Calculated properties

The reaction H* + H* → H2(g) (recombinative desorption) at two bonded surface atoms (Ga-H and P-H) on otherwise clean GaP(110) (in-plane supercell area of 1.25 nm²) was studied in r2SCAN+rVV10 (remark: its k-points omit Γ, so the gap may be too wide), where its highest occupied level of the slab relative to the vacuum level before the reaction equals -5.72 eV, its vacuum-referenced LUMO level of the slab prior to the reaction equals -3.80 eV and its E_HOMO − E_vac of the slab after the reaction step with any gaseous product removed equals -5.80 eV.
a substitutional chlorine impurity (Cl_O) in an amorphous oxide of Ga and Zn in the atomic ratio 1:5 (O site originally coordinated by two Ga (1.80, 1.82 Å) and one Zn (1.96 Å), Fermi level at the CBM, referenced to ½Cl2 and ½O2) was studied in HSE06 (relaxed in HSE06) (remark: a learned potential made the glass; not checked against measurements; one site in one model; includes a lasting rearrangement of the glass), where its E_f (q = +1) equals 1.76 eV.